DFT results

| compound | case | method | remark | average electron effective mass [m_0] |
|---|---|---|---|---|
| ordered Hf0.5Zr0.5S2 | sheet, in-plane εxx = εyy = +3% | DFT (PBEsol) | doubtful | 0.56 |